Compound  Space group  Functional  Size of the spin moment per titanium atom with spin-orbit interaction included [μB]
AgTi4Te8  F-43m, no. 216  r2SCAN+rVV10  0.34